Task: estimate the LAK result for orthorhombic ordered Sr0.5Ca0.5PdAg in Imm2 (remark: doubtful: it includes the strain energy of another functional's geometry).
Answer: mixing energy relative to CaPdAg and SrPdAg in the Imma structure 1.157 meV atom⁻¹